First-principles data

MoSeTe (P63mc) (+1% biaxial strain in the (0001) plane) was studied in PET-OMat-S+D3(BJ) (machine-learned potential), where its atomic volume equals 22 Å³/atom.